Computed values

molybdenum thermal ALD on the Mo(110) surface by alternating MoO2I2 and CO pulses, doses: 10 Pa for 2 s then 100 Pa for 10 s, with 5 s purges / a mean-field microkinetic model on r2SCAN+rVV10//rev-vdW-DF2 (worse than guessing on published processes) (remark: this model missed its lab check; saturation is unsure, as dense layers rebuild the surface; no growth of Mo; that may be false, as this functional puts deposition too far uphill) / net Mo growth per cycle (200 °C) 0.00 atoms/nm²